[HSE06 + transition-state theory with a kT/h prefactor] ordinary Ga–O bond in the vicinity of the interface of amorphous Al₂O₃ on amorphous InGaZnO₄, 2.3 Å into the amorphous InGaZnO4 from interface 1, total charge 0, reaction: among the atoms of Ga-O + HF, a step that breaks Ga-O and O-H and forms O-H (remark: one path at one site in one model; a more direct path may be much lower; not checked against measurements): log10 of the ZPE-corrected forward rate constant in s⁻¹ at 125 °C = 8.7, log10 of the ZPE-corrected forward rate constant in s⁻¹ at 400 °C = 10.6, common logarithm of the zero-point-corrected back-reaction rate in s⁻¹ at 125 °C = 5.6, common logarithm of the zero-point-corrected back-reaction rate in s⁻¹ at 400 °C = 8.8
[LAK on r2SCAN geometries] amorphous InGaZnO4 of low density (4.75 g/cm³), O atom (bonded to 2 Ga and 2 Zn at 1.89 to 2.08 Å), defect-free, quenched sample 7 (remark: such values missed their lab check; a learned potential made the glass): ¹⁷O NMR quadrupolar coupling parameter C_Q = -2.88 MHz
[r2SCAN+rVV10] fluorinated α-Al₂O₃(0001) with 15.3 F/nm², ligand transfer F* + BCl3 → Cl* + BFCl2, which hands Cl to a top Al atom (originally bonded to 3 O and 3 F), 1.37 nm² surface cell: zero-point correction to the activation barrier from the adsorbed state = -0.02 eV, zero-point vibrational energy correction to the TS energy, with separated reactants as the zero of energy = -0.01 eV, ZPVE correction to the adsorption energy before reaction = 0.01 eV
[r2SCAN+rVV10] elemental Cu in bulk form (Fm-3m), etch reaction Cu(s) + Hacac(g) → Cu(acac)(g) + 0.5 H2(g): net reaction energy per atom removed = 2.53 eV
[ωB97X-D3(BJ)] gaseous Rh(HCOO)(CO)4: electric dipole moment = 3.27 D
[rev-vdW-DF2//r2SCAN+rVV10] amorphous SiO₂ with 4.1×10¹⁴ OH/cm², reaction O-H* + MoCl5 → O-MoCl4* + HCl at a full inhibitor layer of CF3COOH (bound by CF3COOH + OH* → C2O2F3* + H2O; 3.4 per nm²), less one molecule per cell,, 1.45 nm² supercell (remark: not checked against measurements; one patch of a glass that a learned potential made; the slab has a lower form): transition-state energy relative to the separated reactants = 0.53 eV, activation barrier from the adsorbed state = 1.11 eV, ΔE_TS, inhibited minus uninhibited surface, each at its best site = 0.84 eV, reaction energy before product desorption, relative to the separated reactants = 0.21 eV, reaction energy from the separated reactants to the separated products = 0.09 eV
[LAK on r2SCAN geometries] amorphous multicomponent oxide with In, Ga and Zn cations in a mole ratio of 1:1:2, O atom (bonded to 1 In, 1 Ga and 1 Zn; 3.10 Å from the defect) at an O vacancy (charge +2; the missing O was bonded to 2 In and 2 Zn; nearest metals In at 2.0 Å, Zn at 2.4 Å, In at 2.5 Å, Zn at 3.2 Å and Zn at 3.3 Å) (remark: such values missed their lab check; a learned potential made the glass; includes a lasting rearrangement of the glass): ¹⁷O NMR quadrupolar coupling parameter C_Q = 4.50 MHz
[scalar-relativistic Hartree-Fock] free pair of neutral carbon and aluminum atoms, state: lowest found, energy reference: free atoms (remark: not checked against measurements): E_int at R = 0.7 Å = 83.84 eV, E_int at R = 0.8 Å = 54.97 eV, E_int at R = 0.9 Å = 37.25 eV, E_int at R = 1 Å = 25.29 eV, E_int at R = 1.1 Å = 16.83 eV, E_int at R = 1.2 Å = 10.81 eV
[PBEsol ΔSCF on r2SCAN+rVV10 geometries] clean, distorted cubic TaN(100) surface, N atom (in C2H6N; bonded to 2 C, and to Ta of the surface) of reacted SiMe3(NMe2) (split into C3H9Si (on N) and C2H6N (on Ta)), 0.65 nm⁻² coverage (remark: not checked against measurements; the thin slab distorts; the surface is metastable, as it has a lower form; the slab is probably too thin, so it may be 0.4 eV off; other products may be lower): N 1s binding energy plus the adsorbate-free surface's work function, minus the 1s binding energy of N bonded to 2 C and one Si in gas-phase Me3SiNMe2 = -2.19 eV
[ωB97M-V/SMD//B3LYP-D4 with no outer waters] [MoO(H₂O₂)(O₂)₂(H₂O)] in aqueous solution, roughly pentagonal bipyramidal, singlet, ligand bound by 4 O and 1 OH, protonated at O and coordinated O; ligand, in any protonation state: peroxide: highest occupied orbital eigenvalue ε_H = -9.868 eV, LUMO eigenvalue (state may have diffuse character) = -0.041 eV, implicit-solvent free energy of solvation = -138.2 kJ/mol, dipole moment μ = 10.68 D
[r2SCAN on r2SCAN+rVV10 geometries] Si(100)-p(2×2) (clean, buckled dimers), surface Si atom (bonded to 3 Si, and to F of the adsorbate; 0.5 Å below the adsorbate-free surface's top heavy atom) beside intact adsorbed SiMe3F, 0.85 nm⁻² coverage (remark: at best metastable, as a reacted form is lower): Si Bader charge (ground state) = -0.04 e, Bader charge of Si with the core hole (hole charge included) = -0.67 e
[ωB97M-V/SMD//B3LYP-D4] the aqueous cleavage of the Si-C bond of Si(OSiH3)2(OH)-CH3 (a cluster model of a low-k organosilicate) by acid hydrolysis with H3O⁺, 3 further explicit waters, etchant at 1 mol/L, dissociative path (remark: this method missed its lab check; probably too high, as the hydronium must stay beside the bond): largest free energy barrier at 25 °C measured from the reactants or any preceding minimum = 193.6 kJ/mol, base-10 logarithm of the per-bond Eyring rate in s⁻¹ at 25 °C and an etchant concentration of 1 mol L⁻¹ = -21.1, base-10 logarithm of the second-order rate constant per bond in L/(mol·s) from the Eyring equation at 25 °C and infinite dilution = -21.1
[PBE0-D3(BJ)/SMD//B3LYP-D4 with 12 explicit outer waters] aqueous half-reaction [Ti(OH)(H2O)5]³⁺ + e⁻ ⇌ [Ti(OH)(H2O)5]²⁺ (remark: the method's mean absolute error on like measurements is 0.19 V): standard half-cell reduction potential versus SHE = 0.34 V
[r2SCAN meta-GGA] polar orthorhombic (space group No. 29) ZrO₂ co-substituted with Gd (6.25% of cation sites) and Ge (3.12% of cation sites) plus compensating O-site vacancies (1.56% of O sites), unstressed, one Zr₂₉Gd₂GeO₆₃ special quasi-random structure, single-domain, long axis labelled 1, positive 3 along the polarization relative to the fluorite parent phase (remark: not checked against measurements; functionals disagree widely): piezoelectric coefficient d33 = -0.8 pm/V, clamped-film piezoelectric coefficient d33,f along c = -2.30 pm/V
[a collision-limit estimate on ωB97M(2)//PBE0-D3(BJ)] gas-phase reaction AlBr3(thf) → AlBr3 + THF, thf: tetrahydrofuran (remark: not checked against measurements): upper-limit estimate of log10(k_∞ / s⁻¹) at T = 200 °C = 2.0, upper-limit estimate of log10(k_∞ / s⁻¹) at T = 300 °C = 4.9, upper-limit estimate of log10(k_∞ / s⁻¹) at T = 400 °C = 6.9
[optB88-vdW//r2SCAN+rVV10] β-Si₃N₄(0001) surface terminated with 6.0 Si-H and 6.0 NH groups per nm², reaction Si-H* + RuO4 → Si-(RuO4·H)*, 1.50 nm² supercell (remark: r2SCAN+rVV10 missed its lab check on barriers): transition-state energy relative to the separated reactants = -0.25 eV
[RPBE-D3(0) on r2SCAN+rVV10 geometries] one H2S molecule on free-standing monolayer h-BN with a triangular nine-atom hole (six B and three N) whose 9 rim atoms each carry one H (remark: r2SCAN+rVV10 missed its lab check on the few such cases measured; partly strain, at r2SCAN+rVV10's lattice constant): through-plane migration barrier (physisorbed state → TS) = 0.33 eV
[ωB97M-V//r2SCAN+rVV10] GaF₃(011̄2), fivefold site, ligand transfer F* + Hacac → acac* + HF, which hands acac to a top Ga atom (originally bonded to 5 F), 2.01 nm² surface cell (remark: not checked against measurements): pre-reaction adsorption energy, negative for a bound state = -2.22 eV, reaction energy from the separated reactants to the separated products = -1.21 eV, reaction energy ΔE = E(separated products) − E(separated reactants), lowest-energy surface structure found = -1.33 eV
[RPBE ΔSCF on r2SCAN+rVV10 geometries] Si-terminated bare CoSi₂(111) surface (outermost trilayer Si-Co-Si), surface Si atom (bonded to 3 Co and 3 Si, and to O of the adsorbate; 0.1 Å below the adsorbate-free surface's top heavy atom) beside reacted AlMe2(OiPr) (split into C4H10AlO (on Co and Si) and CH3 (on Si)), 0.91 nm⁻² coverage (remark: its lab check passed, but had no case like this; other products may be lower): Si 2p3/2 core-level binding energy relative to E_F (calibrated against one experimental peak) = 99.79 eV, Si 2p3/2 binding energy shift relative to the substrate peak = 0.30 eV
[RPBE//rev-vdW-DF2] the reaction cyclo[C(CHCH)CHCHCHCHCH]* → cyclo[C(CHC)CHCHCHCHCH]* + H* on Ru(10-15): transition-state energy relative to the adsorbed reactant = 0.53 eV
[r2SCAN meta-GGA] Σ19 [11̄0] symmetric tilt grain boundary with (116) boundary planes in RuAl (CsCl structure): radius of the largest empty sphere, measured to the nearest atom center = 1.97 Å
[HSE06 ΔSCF on r2SCAN+rVV10 geometries] hydroxylated m-HfO₂(1̄11) slab with 2.3 singly coordinated and 2.3 bridge-bonded OH groups per nm² of surface, surface O atom (bonded to 2 Hf, and to C of the adsorbate; 0.6 Å below the adsorbate-free surface's top heavy atom) beside intact adsorbed hexafluorobutadiene, 0.76 nm⁻² coverage (remark: its lab check passed, but had no case like this; a bond of the surface opens): O 1s binding energy (referenced to the vacuum level of the adsorbate-free surface, calibrated to one measured line) = 536.95 eV, O 1s binding energy shift relative to the substrate peak = 1.76 eV
[HSE06 hybrid DFT] 3R-MoS2 (R3m), In on Mo's site (remark: not checked against measurements): (0/-) thermodynamic transition level above the valence band edge = 0.35 eV, (0/-) thermodynamic transition level below the conduction band edge = 0.98 eV, (-/2-) thermodynamic transition level above the valence band edge = 0.81 eV, (-/2-) thermodynamic transition level below the conduction band edge = 0.52 eV
[DFT (PBEsol)] hydroxylated m-ZrO₂(1̄11) with 2.3 terminal OH, 2.3 bridging OH and 2.3 adsorbed H₂O per nm², band of the scissor of OH2 bonded to Zr (3 modes per cell), cell area 1.3 nm² (remark: such values missed their lab check in r2SCAN+rVV10): harmonic band position averaged over modes with intensities as weights = 1604 cm⁻¹